V_O in a-In-Ga-Zn-O (In:Ga:Zn = 1:1:4), 156-atom cell, configuration 4, Fermi energy at the conduction band edge, ½O2 reference / HISS (remark: a learned potential made the glass; not checked against measurements) / lowest formation energy plus long-range migration barrier (charge +2) 4.99 eV
Ru(0001)-p(2×2)-O (θ = 1/4, hcp sites), O atom (bonded to 2 H, and to Ru of the surface) of intact adsorbed H2O, θ = 0.99 nm⁻² / PBEsol ΔSCF on r²SCAN+rVV10 geometries / core-level O 1s binding energy (from the Fermi level, calibrated to one measured line) 533.54 eV
Ge-doped t-Hf0.5Zr0.5O2 (P42/nmc, 18.8% Ge on cation sites), no applied stress, one SQS realization with cell contents Hf13Zr13Ge6O64 / r²SCAN+rVV10 (remark: not checked against measurements; the tetragonal cell is distorted, and is tetragonal only on average) / Hill bulk modulus 176 GPa / Hill shear modulus 54 GPa
Heusler ScNi2Sn (Fm-3m, #225), r²SCAN geometry / HSE06 + Boltzmann transport with a constant mean free path (remark: not checked against measurements) / transverse orbital magnetoresistance Δρ/ρ (averaged over three axes, with field times mean free path at 100 T nm) 0.91 % / transverse orbital magnetoresistance Δρ/ρ (averaged over three axes, with field times mean free path at 1000 T nm) 29 % / longitudinal orbital magnetoresistance Δρ/ρ (averaged over three axes, with field times mean free path at 100 T nm) 0.62 % / longitudinal orbital magnetoresistance Δρ/ρ (averaged over three axes, with field times mean free path at 1000 T nm) 19 %
LaIr2Si2 (I4/mmm), r2SCAN structure / DFT-PBEsol / mean Fermi velocity 5.93 ×10⁵ m/s
[Fe(CH4N2O)(H2O)5]3+ in water, octahedral, sextet, ligand bound by 1 carbonyl O; ligand, in any protonation state: urea / B3LYP-D4/C-PCM with 12 explicit outer waters / mean bond length from Fe to the ligand's carbonyl O 1.970 Å / mean bond length from Fe to water 2.046 Å / number of hydrogen bonds donated to the outer waters 10 / number of hydrogen bonds accepted from the outer waters 1
cuprite cuprous oxide, Mg_Cu center, Δμi = 0 for all elements, relative to the elemental phases / DFT-HSE06 (remark: not checked against measurements) / formation energy with Fermi level in mid gap -1.41 eV / most stable charge with Fermi level in mid gap 1 e / formation energy with Fermi level at valence band top (charge +1) -2.42 eV / formation energy with Fermi level at valence band top (charge 0) -0.83 eV
gas-phase reaction IrCp(CO)(PF3) → IrCp(CO) + PF3 / a collision-limit estimate on ωB97M(2)//PBE0-D3(BJ) (remark: not checked against measurements; a ground state's spin is unsure) / log10 of an upper bound on the high-pressure rate constant in s⁻¹ (200 °C) -14.0 / log10 of an upper bound on the high-pressure rate constant in s⁻¹ (300 °C) -8.1 / log10 of an upper bound on the high-pressure rate constant in s⁻¹ (400 °C) -4.0